Within r2SCAN meta-GGA, Mo at an interstitial site (Mo_i) in cubic Sc2O3 (remark: the spin is unsure; a lower state may be missing) is found to have a μ_Mo in the PAW sphere at defect charge state q = +5 of 0.74 μ_B, a μ_Mo in the PAW sphere at defect charge state q = +4 of 1.48 μ_B, a μ_Mo in the PAW sphere at defect charge state q = +3 of 2.22 μ_B and a μ_Mo in the PAW sphere at defect charge state q = +1 of 0.78 μ_B.